DFT results

We ran PBEsol on substitutional Si on the Pt site at the 1/2⟨110⟩ 60° dislocation in platinum (Pt) (Fm-3m) (b = 1/2⟨110⟩, ξ ∥ ⟨110⟩, (111) glide plane, defect repeated periodically every 8.3 Å along the line) and found that its distance from Si to its nearest atom (in the bulk) is 2.71 Å and its Löwdin charge of Si (in the bulk) is -0.21 e.

We ran r2SCAN on Si_C at the Si core of the basal 30° Shockley partial in carborundum (SiC) (P6_3mc) (4H polytype, Burgers vector 1/3⟨1-100⟩, line along ⟨11-20⟩, glide plane (0001), core structure: glide set, with its core atoms paired along the line, one defect per 12.3 Å of line) and found that its distance from Si to its nearest atom (at the core, charge 0) is 2.14 Å, its Löwdin charge of Si (at the core, charge 0) is -0.24 e, its distance of its best site from the core's centre (charge 0) is 2.8 Å and its excess Voronoi volume of its best site in the clean core (charge 0) is 7.5 %.